Simulation summary

Crystal & Case & Functional & Remark & Change in adsorption energy relative to the clean surface (positive = weaker binding) [eV] \\
\hline
CO2 adsorbed on Ru(0001) already carrying 11.8 O adatoms per square nanometre & 1.02 nm² cell & rev-vdW-DF2 & this method missed its lab check on clean surfaces; it binds differently on the clean surface & 0.29 \\
CH2CH adsorbed on Mo(110) already carrying 8.0 O adatoms per square nanometre & 1.12 nm² cell & rev-vdW-DF2 & this method missed its lab check on clean surfaces; the layer rearranges into a higher form than its reference, and a lower one may exist; an adsorbed state may be short-lived & 0.84 \\